{"formula": "In₃GaP₃As", "sg": "#6", "xc": "DFT (r2SCAN)", "cell volume per atom [Å^3/atom]": 25.0}
{"formula": "(1 1 0) NiLaGe₂ surface", "sg": "#62", "case": "9.0-Å-thick slab", "xc": "DFT (r2SCAN)", "density of electronic states g(E) within roughly 0.2 eV on either side of the Fermi level [states/eV per atom]": 0.500}
{"formula": "Au5Ag", "sg": "P-62m", "case": "(10-10) surface, 8.6 Å film", "xc": "DFT-PBEsol", "work function φ [eV]": 5.11}
{"formula": "(11-20) Cd₃Mg₂SeTe₄ surface", "sg": "#160", "case": "9.0-Å-thick slab", "xc": "DFT (LDA)", "calculated direct band gap [eV]": 1.682}
{"formula": "(1 0 1) ordered Rb₂S₀.₅Se₀.₅ surface", "sg": "#123", "case": "18.0-Å-thick slab", "xc": "r2SCAN+D3(BJ)", "IP [eV]": 3.06}
{"formula": "(11-20) BiSnIn₂Au surface", "sg": "#156", "case": "4.5-Å-thick slab", "xc": "DFT (LDA)", "remark": "doubtful", "density of electronic states g(E) within roughly 0.2 eV on either side of the Fermi level [states/eV per atom]": 0.445}
{"formula": "Rb2K2LiAgAs2", "sg": "P-1", "xc": "DFT (r2SCAN)", "incompressibility [GPa]": 20}
{"formula": "(1 0 0) Ni₂Zr₂Sc surface", "sg": "#127", "case": "10.9-Å-thick slab", "xc": "DFT (r2SCAN)", "work function φ [eV]": 3.87}
{"formula": "PdNiIn3", "sg": "P-3m1", "case": "(11-20) surface, 6.7 Å film", "xc": "hybrid DFT (HSE06)", "remark": "doubtful", "density of electronic states g(E) within roughly 0.2 eV on either side of the Fermi level [states/eV per atom]": 0.358}
{"formula": "Nb₅TaAs₂P₄", "sg": "#8", "xc": "DFT (r2SCAN)", "density of electronic states g(E) within roughly 0.4 eV on either side of the Fermi level [states/eV per atom]": 0.219}
{"formula": "BiIn₄P₃", "sg": "#74", "xc": "DFT (r2SCAN)", "mean separation ⟨d⟩ between phosphorus and its 4 closest neighbors [angstrom]": 2.596}
{"formula": "WSSe", "sg": "#58", "case": "2D sheet, 2 monolayers", "xc": "mTASK", "harmonic mean of the directional hole effective masses [m_0]": 0.971}
{"formula": "PdTi₂ZrSi₄", "sg": "#6", "case": "germanium substitutional on silicon (next to 2 Pd, 2 Si and 4 Ti), Ge doping level: 6.25%", "xc": "LAK", "density of electronic states g(E) within roughly 0.4 eV on either side of the Fermi level [states/eV per atom]": 0.439}
{"formula": "TiPo", "sg": "P63/mmc", "case": "Hf substituting for Ti, 12.5% Hf", "xc": "DFT (LDA)", "density of electronic states g(E) within roughly 0.4 eV on either side of the Fermi level [states/eV per atom]": 0.836}
{"formula": "W₅Ta₄", "sg": "#139", "xc": "DFT-PBEsol", "density of electronic states g(E) within roughly 0.2 eV on either side of the Fermi level [states/eV per atom]": 0.575, "Voigt–Reuss–Hill shear modulus [GPa]": 99.39, "Young's modulus (Voigt–Reuss–Hill average) [GPa]": 265.3, "single-crystal elastic constant C11 [GPa]": 417.2, "single-crystal elastic constant C12 [GPa]": 198.8, "single-crystal elastic constant C13 [GPa]": 184.2}
{"formula": "Au₃Ca₄Sb", "sg": "#139", "case": "platinum substitutional on gold (14-fold site), sublattice concentration 1/12", "xc": "BEEF-vdW", "remark": "doubtful: it includes the strain energy of another functional's geometry", "substitution energy [eV]": 0.04}
{"formula": "Cu4Zn3", "sg": "R-3", "xc": "DFT (LDA)", "density of electronic states g(E) within roughly 0.4 eV on either side of the Fermi level [states/eV per atom]": 0.245}
{"formula": "(10-10) Ti₂NbC₃ surface", "sg": "#164", "case": "5.3-Å-thick slab", "xc": "DFT (r2SCAN)", "mean distance to the closest neighbouring atom [angstrom]": 2.004, "separation of the film's two opposite outermost atomic planes [angstrom]": 4.182, "shortest interatomic distance [angstrom]": 1.981}
{"formula": "La3FeC3", "sg": "Cmcm", "case": "(001) surface, 13.6 Å film", "xc": "DFT-PBEsol", "density of electronic states g(E) within roughly 0.2 eV on either side of the Fermi level [states/eV per atom]": 0.698, "spin polarization near the Fermi level [%]": 2.31, "highest spin magnetic moment among all atomic sites [μB]": 0.583}
{"formula": "SnGaAg₄Au₄", "sg": "#5", "xc": "PET-MAD-S 1.6 (machine-learned potential)", "polycrystalline transverse sound velocity [km s⁻¹]": 1.081, "Debye characteristic temperature from elastic data [K]": 139.4}
{"formula": "(11-20) AlIn₂ScN₄ surface", "sg": "#160", "case": "7.9-Å-thick slab", "xc": "hybrid DFT (HSE06)", "remark": "doubtful: the k-mesh, or the interpolation on it, may be too coarse", "calculated direct band gap [eV]": 0.336}
{"formula": "(1 1 0) Al₃AuY₄ surface", "sg": "#123", "case": "12.6-Å-thick slab", "xc": "DFT (r2SCAN)", "work function φ [eV]": 3.55}
{"formula": "Bi₂Pt₃Se₂", "sg": "#199", "case": "bromine substitutional on selenium, sublattice concentration 1/8", "xc": "DFT-PBEsol", "substitution energy [eV]": 0.57}
{"formula": "CoTiSi", "sg": "#157", "case": "rhodium substitutional on titanium, sublattice concentration 1/9", "xc": "r2SCAN+SOC", "substitution energy [eV]": 0.54}